At the HSE06 level, a palladium-for-silicon substitution (Pd_Si) in alpha-quartz SiO₂ in #154 (net spin 1 μB at charge -1 and 0 μB at charge -2, in a metastable form at charge -1) (remark: a lower state was found; such barriers missed their lab check, and real ones can be far lower) shows a classical barrier for electron capture at charge state -1 (configuration-coordinate diagram) of 0.88 eV and a Marcus activation energy for electron capture by the defect in charge state -1 of 0.58 eV.

At the DD-r²SCAN level, a tellurium-for-oxygen substitution (Te_O) in monoclinic HfO₂ in #14 (on the O site with 3 Hf neighbours at a mean 2.08 Å, net spin 1 μB at charge +3 and 0 μB at charge +2, in a metastable form at charge +3) (remark: it has rearranged away from the named sites; one charge is never the lowest (negative U); the host also self-traps holes; such barriers missed their lab check, and real ones can be far lower) shows a classical hole capture barrier at charge +2 from the configuration coordinate diagram of 0.52 eV and an activation barrier for capture of a hole at charge +2, Marcus model of 0.40 eV.

At the r²SCAN level, interstitial germanium (Geᵢ) in diamond-cubic Ge in #227 (net spin 0 μB at charge +2 and 1 μB at charge +1) (remark: one charge is never the lowest (negative U); one vibration describes it poorly; one charge would lose its carrier to a band; the carrier changes its orbital on the way; from an extrapolated curve; such barriers missed their lab check, and real ones can be far lower) shows a classical barrier for electron capture at charge state +2 (configuration-coordinate diagram) of 0.26 eV.

According to DD-r²SCAN, a bromine-for-oxygen substitution (Br_O) in corundum (Al₂O₃) (net spin 1 μB at charge +2 and 0 μB at charge +1, in a metastable form at charge +1) (remark: one charge is never the lowest (negative U); from an extrapolated curve; such barriers missed their lab check, and real ones can be far lower) has a classical hole capture barrier at charge +1 from the configuration coordinate diagram of 0.10 eV.

According to DD-r²SCAN, interstitial F in InGaZnO4 in P2/m (with its cations ordered, net spin 2 μB at charge +1 and 1 μB at charge 0, in a metastable form at charge 0) (remark: the same atoms are lower as another defect; from an extrapolated curve; such barriers missed their lab check, and real ones can be far lower) has a classical barrier for electron capture at charge state +1 (configuration-coordinate diagram) of 0.61 eV, a Marcus activation energy for electron capture by the defect in charge state +1 of 0.51 eV, a classical hole capture barrier at charge 0 from the configuration coordinate diagram of 0.01 eV and an activation barrier for capture of a hole at charge 0, Marcus model of 0.02 eV.

According to HSE06, a complex of a lithium-for-gallium substitution and the hydrogen interstitial (Li_Ga–Hᵢ) in wurtzite GaN in #186 (net spin 1 μB at charge 0 and 0 μB at charge -1) (remark: such barriers missed their lab check, and real ones can be far lower) has a classical barrier for electron capture at charge state 0 (configuration-coordinate diagram) of 1.20 eV.

According to DD-r²SCAN, the vacancy (Va_Si) in Si-I (net spin 1 μB at charge +1 and 0 μB at charge 0) (remark: the spin is unsure; a lower electronic state was found; may be wrong, to judge by measurements; from an extrapolated curve; such barriers missed their lab check, and real ones can be far lower) has a classical barrier for electron capture at charge state +1 (configuration-coordinate diagram) of 0.22 eV, a Marcus activation energy for electron capture by the defect in charge state +1 of 0.14 eV, a classical hole capture barrier at charge 0 from the configuration coordinate diagram of 0.01 eV and an activation barrier for capture of a hole at charge 0, Marcus model of 0.02 eV.

According to HSE06, the hydrogen interstitial (Hᵢ) in beta-Si₃N₄ (net spin 1 μB at charge 0 and 0 μB at charge -1, in a metastable form at charge 0) (remark: one charge is never the lowest (negative U); from an extrapolated curve; such barriers missed their lab check, and real ones can be far lower) has a classical hole capture barrier at charge -1 from the configuration coordinate diagram of 0.08 eV.

At the HSE06 level, a tungsten-for-zirconium substitution (W_Zr) in baddeleyite (ZrO₂) (net spin 2 μB at charge 0 and 3 μB at charge -1) (remark: such barriers missed their lab check, and real ones can be far lower) shows a classical barrier for electron capture at charge state 0 (configuration-coordinate diagram) of 0.15 eV.

According to HSE06, a vacant silicon site (Va_Si) in zinc-blende SiGe (an ordered alloy, net spin 2 μB at charge -2 and 1 μB at charge -3) (remark: the spin is unsure; from an extrapolated curve; such barriers missed their lab check, and real ones can be far lower) has a classical hole capture barrier at charge -3 from the configuration coordinate diagram of 2.38 eV.

At the HISS level, a gold-for-silicon substitution (Au_Si) in 4H-SiC (on the hexagonal site of Si, net spin 2 μB at charge +1 and 3 μB at charge 0) (remark: such barriers missed their lab check, and real ones can be far lower) shows a classical hole capture barrier at charge 0 from the configuration coordinate diagram of 0.14 eV and an activation barrier for capture of a hole at charge 0, Marcus model of 0.12 eV.

At the DD-r²SCAN level, a vacant gallium site (Va_Ga) in β-Ga₂O₃ (on the Ga site with 4 O neighbours at a mean 1.84 Å, net spin 1 μB at charge -2 and 0 μB at charge -3, in a metastable form at charge -2) (remark: one charge is never the lowest (negative U); the carrier changes its orbital on the way; such barriers missed their lab check, and real ones can be far lower) shows a classical barrier for electron capture at charge state -2 (configuration-coordinate diagram) of 0.32 eV and a Marcus activation energy for electron capture by the defect in charge state -2 of 0.43 eV.